Computed values

Cs₃TaTe₄ (space group Pnma), (0 2 1) surface plane by r2SCAN+rVV10 → E_surf 0.26 J m-2
ordered BeSn₀.₅Si₀.₅As₂ (space group I4̄), (2 1 3) surface plane by r²SCAN (remark: may be polar) → E_surf 0.99 J m-2
LiSbTe₂ (space group R3̄m), (0001) surface plane by r²SCAN → E_surf 0.22 J m-2
LaBiO₂Te (space group I4mm), (1 0 3) surface plane by r2SCAN+rVV10 → E_surf 0.78 J m-2
Bi₂BeS₄ (space group P2₁/c), (0 0 1) surface plane by r²SCAN → E_surf 0.37 J m-2
Cs₃Ag₂H₄Br₄F₅ (space group P4̄2m), (1 0 1) surface plane by r2SCAN+rVV10 → E_surf 0.24 J m-2
Al39HfN40 (space group Cm), (010) surface by r²SCAN → E_surf 2.33 J m-2
Cs₄KVWO₄F₈ (space group Pmm2), (1 1 1) surface plane by r²SCAN → E_surf 0.23 J m-2